First-principles data

According to DFT (PBEsol), monoclinic Na9Ti3AlAs8 (space group C2, #5) has a formation energy from the elements of -0.52 eV atom⁻¹.